When an yttrium-for-silicon substitution in zincblende SiGe (atomically ordered alloy, net magnetization 1 μB/cell (q = 0), 0 μB/cell (q = -1)) is calculated with HSE06 (remark: from an extrapolated curve; such barriers missed their lab check, and real ones can be far lower), the classical hole trapping barrier from configuration-coordinate potential energy curves, defect charge -1 before capture is 0.04 eV.

When the etch step *RuCl + *Cl → RuCl2(g) (the Ru is an adatom, and takes Cl from the terrace) on Ru(0001) with a terrace Cl coverage of 4.0 nm⁻² (1.01 nm² surface cell) is calculated with RPBE//r²SCAN+rVV10 (remark: not checked against measurements; a higher saddle may lie on the way; the product is barely a minimum), the activation energy of the reverse reaction, measured from the adsorbed products is 0.01 eV.